crystal  space group  system  functional  lattice thermal conductivity [W/mK]  κ<sub>lat</sub> without phonon-isotope scattering [W/mK]  phonon thermal conductivity for a grain size of 100 nm [W/mK]  lattice contribution to the thermal diffusivity [mm²/s]  heat capacity at constant volume (C<sub>v</sub>) [MJ/(m³ K)]  heat-capacity-weighted relative anharmonic linewidth (% of phonon frequency)
Li2BeF4  R-3  at 300 K  DFT (r2SCAN)  3.5  3.6  2.8  1.3  2.81  2.2